A Ga atom (bonded to 4 O; 3.91 Å from the defect) at interstitial H (charge -1; as H on metal; nearest metals Zn at 1.6 Å, Zn at 1.8 Å, In at 2.7 Å, In at 2.7 Å and Zn at 3.2 Å) in InGaZnO4 (amorphous) was studied in r²SCAN (remark: not checked against measurements; a learned potential made the glass; usually not the lowest form at this charge; includes a lasting rearrangement of the glass; without the cell's charged background, about 0.2 eV higher per unit of positive charge; with the core hole its sign may differ), where its initial-state Ga 1s binding-energy shift (relative to its element's mean in the defect-free film) equals -0.23 eV and its initial-state Ga 1s binding-energy shift (relative to the same atom without the defect) equals 0.00 eV.
A Ga atom (neighbours O at 1.85, 1.85 and 1.92 Å; H at 1.54 Å; nearest metal Ga at 2.97 Å; 1.54 Å from the defect) at interstitial H (charge -1; as H on metal; nearest metals Ga at 1.5 Å, Ga at 2.7 Å, Ga at 2.9 Å, Ga at 3.1 Å and Ga at 3.4 Å) in Ga2O3 (amorphous) was studied in r²SCAN (remark: not checked against measurements; a learned potential made the glass; usually not the lowest form at this charge; without the cell's charged background, about 0.2 eV higher per unit of positive charge; with the core hole its sign may differ), where its initial-state Ga 1s binding-energy shift (relative to its element's mean in the defect-free film) equals -0.31 eV and its initial-state Ga 1s binding-energy shift (relative to the same atom without the defect) equals -0.68 eV.